Q: What does DFT-r2SCAN give for ZrY4N5 (#87)?
A: The atomic volume is 14.0 A^3/atom.

Q: What does SevenNet-l3i5 (machine-learned potential) give for NbTa5 (#164) (under uniaxial strain of +1.5% in the [0001] direction)?
A: The energy difference ΔE with respect to the unstrained lattice is 0.509 meV/atom and the uniaxial stress σ (positive in tension) is 0.632 GPa.

Task: estimate the DFT-r2SCAN result for Na2BeF4 (#121).
Answer: directionally averaged hole effective mass (harmonic mean) 4.197 m_0

Task: estimate the WC result for SnAu2Sb2 (#166).
Answer: DOS within ~0.2 eV of E_F 0.482 states/eV per atom